| formula | symmetry | case | lab value | method | remark | result |
|---|---|---|---|---|---|---|
| TaZrCN | P4/mmm, tetragonal | Se at the N position (Se_{N}), substituted fraction x = 1/8 | - | DFT (PBEsol) | - | substitution energy E_sub 4.79 eV |
| B1 aluminum nitride (110) | - | film 10.1 angstroms in thickness | AlN (phase not stated): electron affinity 1.9 eV (clean surface, approximate) | DFT (PBE) | - | E_vac − E_CBM 3.52 eV |
| wollastonite (calcium metasilicate) | P-1, triclinic | B at the Si position (B_{Si}) (site 2 of 3), substituted fraction x = 1/6 | - | r2SCAN+rVV10 | doubtful: it includes the strain energy of another functional's geometry | substitution energy E_sub 4.03 eV |
| PtNiSi2 (010) | Pmn21, orthorhombic | film 10.8 angstroms in thickness | - | DFT (PBE) | - | γ_surf 1.72 J/m^2 |